Within r2SCAN, Ti$_5$Rh$_4$Al [P4/mmm] (with the lattice vectors of Ti$_5$Mo$_4$Al) is found to have a reflectance R at λ = 589 nm of 45.33 %, an index of refraction n for 589 nm light of 3.379, an extinction coefficient at 589 nm of 2.355, an index of refraction n for 193 nm light of 1.068 and an extinction coefficient at 193 nm of 2.469. CuPdAgIn [Pmm2] was studied in PBEsol, where its reflectance R at λ = 589 nm equals 61.64 %, its extinction coefficient at 589 nm equals 3.257, its index of refraction n for 193 nm light equals 1.329 and its extinction coefficient at 193 nm equals 1.659.